Simulation summary

At the r²SCAN level, tetragonal Co<sub>3</sub>Pt<sub>4</sub>Cu(110) surface (P4/mmm, tetragonal) (slab thickness = 5.7 Å) shows a mean density of states in a window of roughly ±0.2 eV centred on E<sub>F</sub> of 0.748 states/eV per atom, a spin polarisation of the electronic states near the Fermi level of -54.77 % and a maximum local spin moment of 2.294 Bohr magnetons. At the PBEsol level, tetragonal VW<sub>2</sub>(001) surface (I4/mmm, tetragonal) (slab thickness = 18.5 Å) shows a mean density of states in a window of roughly ±0.2 eV centred on E<sub>F</sub> of 0.940 states/eV per atom. At the HSE06 level, rhombohedral Mg<sub>4</sub>Cu<sub>2</sub>Zn (R-3m, rhombohedral) shows a mean density of states in a window of roughly ±0.2 eV centred on E<sub>F</sub> of 0.251 states/eV per atom. At the HSE06 level, tetragonal Ti<sub>5</sub>Te<sub>4</sub>(101) surface (I4/m, tetragonal) (slab thickness = 10.3 Å) shows a mean density of states in a window of roughly ±0.2 eV centred on E<sub>F</sub> of 0.468 states/eV per atom. According to PBEsol, monoclinic Zr<sub>3</sub>CoBi (P2<sub>1</sub>/m, monoclinic) has a mean density of states in a window of roughly ±0.2 eV centred on E<sub>F</sub> of 0.837 states/eV per atom, a polycrystalline shear modulus in the Voigt-Reuss-Hill approximation of 44.87 GPa, a polycrystalline Young's modulus (Hill) of 118.2 GPa, a Voigt-Reuss-Hill Poisson ratio ν<sub>VRH</sub> of 0.317, a longitudinal sound velocity v<sub>l</sub> (polycrystalline) of 4.380 km s⁻¹ and an aggregate shear-wave velocity V<sub>S</sub> of 2.267 km s⁻¹. At the PBEsol level, the (100) surface of CaAuCuGe2 (I-4m2) (6.3 Å film) shows a mean density of states in a window of roughly ±0.2 eV centred on E<sub>F</sub> of 0.400 states/eV per atom. According to mBEEF, B2 LiTl has a mean density of states in a window of roughly ±0.2 eV centred on E<sub>F</sub> of 0.327 states/eV per atom and a Fermi velocity averaged over the Fermi surface of 13.66 10⁵ m/s. According to r²SCAN, tetragonal VPdAu(110) surface (I4mm, tetragonal) (slab thickness = 7.8 Å) has a mean density of states in a window of roughly ±0.2 eV centred on E<sub>F</sub> of 0.716 states/eV per atom, a spin polarisation of the electronic states near the Fermi level of 52.60 % and a maximum local spin moment of 2.342 Bohr magnetons.